Calculated properties

| crystal | symmetry | case | theory | remark | result |
|---|---|---|---|---|---|
| Mo9Pt2Ag | P2/m | neutral Pt vacancy, 24-atom cell | PBEsol | - | D(E) averaged from about 0.4 eV below to about 0.4 eV above E$_F$ 0.817 states/eV per atom |
| LaPdGa$_2$Al$_4$ | P4/mmm, tetragonal | neutral gallium-on-aluminum antisite defect, 32 atoms per supercell | r²SCAN | - | D(E) averaged from about 0.4 eV below to about 0.4 eV above E$_F$ 0.222 states/eV per atom |
| Zr3Ti5N8 | R-3m | C substituting for N (site 3 of 4), 4.17% C | r²SCAN+SOC | - | D(E) averaged from about 0.4 eV below to about 0.4 eV above E$_F$ 0.370 states/eV per atom |
| Nb$_2$Co$_3$Cu | R$\bar{3}$m, rhombohedral | neutral copper vacancy defect, 24 atoms per supercell | HISS | doubtful: the cells may be in different spin or electronic states, so their differences needn't come from the stated change | D(E) averaged from about 0.4 eV below to about 0.4 eV above E$_F$ 0.438 states/eV per atom; net μ$_{spin}$ per cell 30.66 μ_B |
| ZrNbB$_2$ | C2, monoclinic | carbon on the boron site (9-fold site), sublattice concentration 1/14 | MS-PBEl | - | D(E) averaged from about 0.4 eV below to about 0.4 eV above E$_F$ 0.351 states/eV per atom |
| HfPdSn | P6$_3$mc, hexagonal | - | rMS-RPBEl | - | D(E) averaged from about 0.4 eV below to about 0.4 eV above E$_F$ 0.238 states/eV per atom |
| ZrTaAlC | P6$_3$mc, hexagonal | - | revTPSS | - | D(E) averaged from about 0.4 eV below to about 0.4 eV above E$_F$ 0.321 states/eV per atom |
| ScHfRuNi | F-43m | Co substituting for Ru, 1 in 8 | r²SCAN+rVV10 | - | D(E) averaged from about 0.4 eV below to about 0.4 eV above E$_F$ 0.646 states/eV per atom |